Simulation summary

| Crystal | System | Functional | Remark | Mean d(O-Hf) of the bonds to the surface [Å] | Mean charge of a molecule's largest adsorbed fragment from Bader analysis [e] | Change in the surface-normal dipole moment per cell compared with the uninhibited surface, positive if its positive end is on the vacuum side [e Å] |
|---|---|---|---|---|---|---|
| a-HfO2 with a surface OH coverage of 6.7 per nm² | inhibitor layer of CF3COOH (bound by CF3COOH + OH* → C2O2F3* + H2O), 1.19 nm² cell, 0.8 molecules per nm² | r2SCAN+rVV10 | one patch of a glass that a learned potential made | 2.25 | -0.80 | -0.17 |